* hydrogenated amorphous silicon carbide (SiC:H) with 42% H (modelled as Si40C44H60), reaction Si-C + H2S → Si-SH + H-C of one molecule with one Si-C bond, at one 1.9 Å bond picked for a low transition state, with the attacked Si bonded to 4 C, and the leaving C to 4 Si at angles of 84°, 104° and 136° to the bond: r²SCAN+rVV10 (remark: the glass is a bond-switching model) zero-point contribution to the precursor-state energy (referenced to the gas-phase molecule and pristine glass) 0.08 eV, ΔZPE of reaction (vs. free molecule + bare glass) 0.17 eV